## C₄H₁₆Cl₂N₂O₁₀ (P2₁/c)
r2SCAN+rVV10 results
2p orbital population per C atom (occupied states): 2.9
occupied C 2p band centre relative to the VBM: -4.25 eV
1s orbital population per H atom (occupied states): 0.5
occupied H 1s band centre relative to the VBM: -5.19 eV
2p orbital population per O atom (occupied states): 4.8
occupied O 2p band centre relative to the VBM: -2.64 eV

## Sc₂PtCuAl₄ (Amm2)
r²SCAN results
3p orbital population per Al atom (occupied states): 2.4
normalized first moment of the occupied Al 3p projected density of states about E_F: -3.37 eV

## K₂TlF₃ (C2/m)
r²SCAN results
3p orbital population per K atom (occupied states): 6.0
occupied K 3p band centre relative to the VBM: -11.35 eV
6s orbital population per Tl atom (occupied states): 1.8
occupied Tl 6s band centre relative to the VBM: -2.69 eV
6p orbital population per Tl atom (occupied states): 0.5
occupied Tl 6p band centre relative to the VBM: -2.61 eV

## Ta₆CoGa₂ (P-62m)
r²SCAN results
5d orbital population per Ta atom (occupied states): 4.0
normalized first moment of the occupied Ta 5d projected density of states about E_F: -2.21 eV
3d orbital population per Co atom (occupied states): 7.8
normalized first moment of the occupied Co 3d projected density of states about E_F: -2.59 eV
4s orbital population per Ga atom (occupied states): 1.1
normalized first moment of the occupied Ga 4s projected density of states about E_F: -7.31 eV

## Cu₂MgMn₄(PO₄)₆ (P1)
r2SCAN+U results
2p orbital population per O atom (occupied states): 5.1
occupied O 2p band centre relative to the VBM: -3.51 eV

## KOsONBr₅ (P-1)
r2SCAN+rVV10 results
3p orbital population per K atom (occupied states): 6.0
occupied K 3p band centre relative to the VBM: -12.22 eV
5d orbital population per Os atom (occupied states): 5.9
occupied Os 5d band centre relative to the VBM: -3.22 eV
2p orbital population per O atom (occupied states): 3.9
occupied O 2p band centre relative to the VBM: -6.92 eV

## 3R-tungsten disulfide
r2SCAN+rVV10 results
5d orbital population per W atom (occupied states): 4.9
occupied W 5d band centre relative to the VBM: -4.01 eV
3p orbital population per S atom (occupied states): 4.3
occupied S 3p band centre relative to the VBM: -4.27 eV

## CaLaPdSi2 (C2/m)
r²SCAN results
3p orbital population per Si atom (occupied states): 3.3
normalized first moment of the occupied Si 3p projected density of states about E_F: -2.24 eV

## Rb₃VBr₆ (P2₁/c)
r2SCAN+U+rVV10 results
4p orbital population per Rb atom (occupied states): 6.0
occupied Rb 4p band centre relative to the VBM: -9.45 eV
3d orbital population per V atom (occupied states): 3.4
occupied V 3d band centre relative to the VBM: -1.55 eV
4p orbital population per Br atom (occupied states): 5.6
occupied Br 4p band centre relative to the VBM: -1.47 eV

## YCrWO₆ (P-31c)
r2SCAN+U results
4d orbital population per Y atom (occupied states): 1.0
occupied Y 4d band centre relative to the VBM: -3.97 eV
3d orbital population per Cr atom (occupied states): 4.1
occupied Cr 3d band centre relative to the VBM: -2.09 eV
5d orbital population per W atom (occupied states): 2.9
occupied W 5d band centre relative to the VBM: -5.33 eV

## KMg₃Pd(AsO₄)₃ (C2/c)
r²SCAN results
3p orbital population per K atom (occupied states): 6.0
occupied K 3p band centre relative to the VBM: -12.95 eV
4d orbital population per Pd atom (occupied states): 8.6
occupied Pd 4d band centre relative to the VBM: -2.00 eV
4s orbital population per As atom (occupied states): 0.5
occupied As 4s band centre relative to the VBM: -10.13 eV

## Sc₂Ni₃CuSi₄ (P-4m2)
r²SCAN results
3p orbital population per Si atom (occupied states): 3.2
normalized first moment of the occupied Si 3p projected density of states about E_F: -3.92 eV